AgSnGe2Te4 (P2/m, no. 10), uniaxial strain ε = +1.5% along [010]; r²SCAN; lattice constant a: 7.326 Å; lattice constant b: 4.302 Å; lattice constant c: 7.362 Å; density: 6.700 g/cm³; mean distance to the nearest neighbour: 2.974 Å; shortest distance from Te to its first shell of neighbours: 2.939 Å
intermetallic ZnY2Pd3 (P4/mmm, no. 123), biaxially strained by +1% in the (001) plane; r²SCAN; volume: 19.2 Å³ per atom